Calculated properties

| Compound | Case | Functional | Remark | Harmonic wavenumber [1/cm] |
|---|---|---|---|---|
| hydroxylated α-cristobalite SiO2(101) (single silanols, 4.9 OH/nm²) | band of the scissor of NH2 bonded to N (one mode per cell) at the reacting site after the step O-MoCl4* + N2H4 → O-MoCl3(NHNH2)* + HCl (earlier: MoCl5 binds at O-H and loses Cl as HCl), 1.6 nm² surface cell | GGA-PBEsol | such values missed their lab check in r2SCAN+rVV10; the product may have lower forms | 1591 |